Simulation summary

Calculations on monoclinic NbVGe₄ (No. 12) with PET-OMAD-S (machine-learned potential) yield a bulk elastic modulus of 139 GPa.

With PET-OMat-S (machine-learned potential), we obtain for tetragonal ZrV$_{5}$Sn$_{2}$ (P$\bar{4}$m2) a bulk elastic modulus of 123 GPa.

With DFT-PBEsol, we obtain for tetragonal NbPdAl (I4mm) a bulk elastic modulus of 181 GPa.

With PET-MAD-S 1.6 (machine-learned potential), we obtain for tetragonal Rb$_{2}$MgI$_{4}$ (I4/mmm) a bulk elastic modulus of 13 GPa.

With DFT-HSE06, we obtain for cubic Ba$_{4}$Ag (Pm$\bar{3}$m) a bulk elastic modulus of 12 GPa.

Calculations on ScZrSi2As2 (P4mm) with HISS yield a bulk elastic modulus of 111 GPa.

Calculations on rhombohedral AgBa$_{2}$TlI$_{6}$ (R3) with DFT-PBEsol yield a bulk elastic modulus of 18 GPa.

With DFT-PBEsol, we obtain for tetragonal La$_{2}$YSn (P4/mmm) a bulk elastic modulus of 50 GPa.

Calculations on orthorhombic Y$_{2}$TiIn$_{2}$ (Immm) with DFT-PBEsol yield a bulk elastic modulus of 70 GPa.

With DFT-PBEsol, we obtain for V3Zn6AlGa2 (C2/m) a bulk elastic modulus of 136 GPa.

With SevenNet-0 (machine-learned potential), we obtain for rhombohedral W$_{2}$CGe (R3m) a bulk elastic modulus of 160 GPa.

Calculations on monoclinic Pb$_{6}$Se$_{3}$S$_{2}$ (C2/m) with DFT-PBEsol yield a bulk elastic modulus of 38 GPa.

With PET-OMAD-S (machine-learned potential), we obtain for tetragonal HfTaTi$_{2}$N$_{4}$ (I4/mmm) a bulk elastic modulus of 281 GPa.

Calculations on tetragonal InGa$_{2}$Al$_{2}$As$_{5}$ (I$\bar{4}$m2) with SevenNet-0 (machine-learned potential) yield a bulk elastic modulus of 56 GPa.

With DFT-PBEsol, we obtain for orthorhombic CGe$_{3}$Si (Imm2) a bulk elastic modulus of 99 GPa.

With DFT-HSE06, we obtain for tetragonal TaIr (I4$_{1}$/amd) a bulk elastic modulus of 303 GPa.